Cd30SiSe32 (space group P-43m, no. 215), Cu_i by r²SCAN+rVV10 -> Δμ_tot of the cell upon incorporation of a single Cu atom 0.00 μ_B
Mg2Sc7InZrTe14Se2 (space group R3m, no. 160), Cu_i by r2SCAN meta-GGA -> Δμ_tot of the cell upon incorporation of a single Cu atom 0.00 μ_B
Na2BiNbO6 (space group R3), interstitial Cu by SCAN -> Δμ_tot of the cell upon incorporation of a single Cu atom 1 μ_B
Mg2Sc7InTiTe14Se2 (space group R3m, no. 160), Cu_i by r²SCAN+rVV10 -> Δμ_tot of the cell upon incorporation of a single Cu atom 1 μ_B